{"formula": "substitutionally doped 2H-WS₂ (P63/mmc, Se on S, site fraction 6.25%, N_Se = 2.3×10²¹ cm⁻³)", "case": "layered bulk crystal, periodic neutral dopants, pristine r2SCAN+rVV10 cell, no SOC", "xc": "r2SCAN on r2SCAN+rVV10 geometries", "remark": "not checked against measurements", "Ec(0.25 of K→H) − E_CBM in the undoped host [eV]": 0.168, "change in the conduction valley energy at 0.25 of the K→H path relative to the band edge due to doping [eV]": 0.065}